Computed values

Mn5FeCo6 [Cmmm] was studied in MEAM (force field), where its bulk modulus equals 183 GPa. Within EAM (force field), CoNi2Cu2 [P-3m1] is found to have a bulk modulus of 148 GPa. Li2BaSnO4 [I-42m] was studied in DFT (PBEsol), where its bulk modulus equals 75 GPa. Within PET-OMat-S (machine-learned potential), MgSnBi2 [P4/mmm] is found to have a bulk modulus of 45 GPa. RbCoO2 [P63/mmc] was studied in PET-OMat-S (machine-learned potential), where its bulk modulus equals 104 GPa. BeCu2SnSe4 [Ama2] was studied in PET-OMat-S (machine-learned potential), where its bulk modulus equals 55 GPa. Within MACE-MPA-0 (machine-learned potential), Cs2MgH4 [I4/mmm] is found to have a bulk modulus of 21 GPa. Within r2SCAN meta-GGA, Sc3CoIn3Ge2 [P-62m] is found to have a bulk modulus of 94 GPa. Within DFT (PBEsol), Ba2Fe2OSe2Cl2 [I4/mmm] is found to have a bulk modulus of 61 GPa. Within PET-MAD-S 1.6 (machine-learned potential), In7PAs4Sb2 [R3m] is found to have a bulk modulus of 52 GPa. Within r²SCAN+D3(BJ), IFCl2 [P-1] is found to have a bulk modulus of 10 GPa. TiAu3 [Pmmn] was studied in EAM (force field), where its bulk modulus equals 145 GPa. HfRh3B [Pm-3m] was studied in DFT (PBEsol), where its bulk modulus equals 248 GPa. MgCdZnHgTe4 [Pmm2] was studied in DFT (PBEsol), where its bulk modulus equals 42 GPa. Pb3Zn2S2Te3 [Cm] was studied in PET-OMAD-S (machine-learned potential), where its bulk modulus equals 20 GPa. RbB3S5 [P1] was studied in PET-OMat-S (machine-learned potential), where its bulk modulus equals 20 GPa.